Computed values

r2SCAN gives V_O+H+F near the interface of amorphous Al<sub>2</sub>O<sub>3</sub> on amorphous InGaZnO<sub>4</sub> (5.1 Å into the a-Al<sub>2</sub>O<sub>3</sub> from interface 1) (remark: one site in one model; a metastable level in HSE06; the same calculation in HSE06 missed its lab check) a transition level above valence band of amorphous InGaZnO4 (+1/0) of 0.64 eV.
TASK gives Zn replacing Si near the amorphous SiO<sub>2</sub>/amorphous InGaZnO<sub>4</sub> interface (structural model 2) (z = 1.6 Å into a-SiO<sub>2</sub> (z = 0 at interface 2), bonding neighbors: 4 O) (remark: one site in one model; a metastable level in HSE06; includes a wider rearrangement of the stack; not converged with the cell's size; the same calculation in HSE06 missed its lab check) a transition level above valence band of amorphous InGaZnO4 (0/-1) of 0.76 eV.